DFT results

At the DFT (r2SCAN) level, Sc₃FeRh₄ (P4/mmm, No. 123) shows a nearest neighbours (Fe–Rh) of 2.65 Å and a nearest neighbours (Sc–Rh) of 2.76 Å.